Calculated properties

Compound & Space group & Case & Method & Remark & Result \\
\hline
AlSiGeTaO8 & I-4m2 & - & r²SCAN & - & volume 10.1 Å3/atom \\
HgZn4Se4Te & Imm2 & -2.4% biaxial strain in the (001) plane & PBE & - & effective mass of electrons 0.05 m_0 \\
LiY2ZnIn2 & P-6m2 & - & PET-OMat-S (machine-learned potential) & without LO-TO splitting & maximum zone-center phonon frequency (no LO-TO splitting) 390 cm^-1 \\
SnGeS4 & P2/m & +2.25% shear strain between [010] and [001] & PBE+D3(BJ) & - & effective mass of electrons 0.45 m_0 \\
CuAu-ordered GaAlN2 & P-4m2 & - & SevenNet-0+D3(BJ) (machine-learned potential) & - & ΔEf -1.08 eV per atom \\
NbVO5 & Cm & -1.2% biaxial strain in the (001) plane & PBE & - & effective mass of electrons 1.31 m_0 \\
L10 FePt & P4/mmm & +0.5% biaxial strain in the (001) plane & LDA & - & out-of-plane strain ε⊥ for the (001) orientation -0.501 % \\
rock-salt YAs & - & - & PBE & - & incompressibility 76 GPa \\